Calculated properties

r²SCAN run on HfZrN2 [P4/mmm] finished: theoretical VBM–CBM gap = 0.00 eV
HSE06 run on RhCd12As23 [P1] finished: theoretical VBM–CBM gap = 0.87 eV
HSE06 run on Ga4GeSb2Se [I-42m, no. 121] finished: theoretical VBM–CBM gap = 0.65 eV
r2SCAN+rVV10 run on MgPtIn [F-43m, no. 216] finished: theoretical VBM–CBM gap = 0.00 eV
r2SCAN+rVV10 run on SbAsTe3 [C2/m, no. 12] finished: theoretical VBM–CBM gap = 0.26 eV
HSE06 run on NaFeAs2O7 [P21/c, no. 14] finished: theoretical VBM–CBM gap = 4.08 eV
HSE06 run on Ba2SrTi2O7 [I4mm, no. 107] finished: theoretical VBM–CBM gap = 3.40 eV
HSE06 run on SiAs2Te4 [R-3m, no. 166] finished: theoretical VBM–CBM gap = 0.00 eV
HSE06 run on NaHoGeO4 [Pnma] (remark: 4f levels left out) finished: theoretical VBM–CBM gap = 5.51 eV
HSE06 run on YTa(AsO4)2(SO4) [Cc, no. 9] finished: theoretical VBM–CBM gap = 5.18 eV
DD-RSH-CAM run on C3H4O2N2 [C2/c, no. 15] finished: theoretical VBM–CBM gap = 8.07 eV
HSE06 run on Ba3Sc2O7 [I4/mmm] finished: theoretical VBM–CBM gap = 0.00 eV
r²SCAN run on Mg30CdZnO32 [P4/mmm, no. 123] finished: theoretical VBM–CBM gap = 4.76 eV
HSE06 run on LiSbF6 [Fm-3m] finished: theoretical VBM–CBM gap = 7.61 eV
evGW0 run on Sr8Cr7TeO32 [P1, no. 1] finished: theoretical VBM–CBM gap = 5.84 eV
r²SCAN run on FeNb4S8 [P63/mmc, no. 194] finished: theoretical VBM–CBM gap = 0.00 eV
QSGW run on Hg2ZnS3 [Cmc21, no. 36] finished: theoretical VBM–CBM gap = 1.73 eV
HSE06 run on Tl2Cu2SnTe4 [Fmm2, no. 42] finished: theoretical VBM–CBM gap = 0.83 eV
PBEsol run on LaSnBi [Cmcm, no. 63] finished: theoretical VBM–CBM gap = 0.00 eV
r²SCAN run on Ti6PtSn [Pm-3] finished: theoretical VBM–CBM gap = 0.00 eV
HSE06 run on double perovskite Ba2MnMoO6 finished: theoretical VBM–CBM gap = 2.48 eV
HSE06 with spin-orbit coupling run on Rb2Bi(IO3)5 [Aem2, no. 39] finished: theoretical VBM–CBM gap = 4.01 eV
r²SCAN run on K3Cr(O2)4 [I-42m, no. 121] finished: theoretical VBM–CBM gap = 2.49 eV
r²SCAN run on Cu3VTe3Se [R3m, no. 160] finished: theoretical VBM–CBM gap = 0.66 eV
r2SCAN+rVV10 run on Ca2Au17 [R-3m] finished: theoretical VBM–CBM gap = 0.00 eV
HSE06 run on PbZrO3 [Amm2, no. 38] finished: theoretical VBM–CBM gap = 3.69 eV
HSE06 run on Mg2HgCdSe4 [I-4, no. 82] finished: theoretical VBM–CBM gap = 2.09 eV
HSE06 run on PbGa2Te4 [Cccm, no. 66] finished: theoretical VBM–CBM gap = 1.30 eV
HSE06+D3 run on CaGeBr4 [R-3m] finished: theoretical VBM–CBM gap = 2.97 eV
r2SCANh run on CrCd8Ge7P16 [I-4, no. 82] finished: theoretical VBM–CBM gap = 1.08 eV
HSEsol run on Ba7MgAs16S32 [P1] finished: theoretical VBM–CBM gap = 2.37 eV
G0W0 with spin-orbit coupling run on Sr6La2Al5Ta3O24 [R-3m] finished: theoretical VBM–CBM gap = 5.71 eV